Computed values

According to RPBE ΔSCF on r2SCAN+rVV10 geometries, a surface W atom (bonded to 10 W, and to O of the adsorbate; 0.1 Å above the adsorbate-free surface's top heavy atom) beside the adsorbed product of the step AlMe2(OiPr) → AlMe(OiPr)* + Me* on bare W(110) (coverage 0.88 per nm²) (remark: its lab check passed, but had no case like this; the product may have lower forms) has an EB(W 4f7/2) (EF = 0, calibrated to one experimental line) of 31.45 eV and a W 4f7/2 binding energy shift relative to the substrate peak of 0.06 eV.